Simulation summary

OFR2 predicts that Li$_{2}$Ge (space group Cmcm, #63) has a density of states within about 0.2 eV of the Fermi level of 0.213 states/eV per atom. PBEsol gives Y$_{2}$AuZn (space group P4/mmm, #123) a density of states within about 0.2 eV of the Fermi level of 0.710 states/eV per atom, a mean Fermi velocity of 3.506 10⁵ m/s, a shear modulus (Hill average) of 37.13 GPa, a Young's modulus (Hill average) of 96.38 GPa, an elastic constant C11 of 119.0 GPa and an elastic constant C12 of 65.18 GPa. HSE06 gives RhAl$_{3}$ (space group P6$_{3}$/mmc, #194) a density of states within about 0.2 eV of the Fermi level of 0.151 states/eV per atom. HSE12s+SOC gives Zr3HfCN3 (space group Amm2) (remark: doubtful: the k-mesh, or the interpolation on it, may be too coarse) a density of states within about 0.2 eV of the Fermi level of 0.248 states/eV per atom.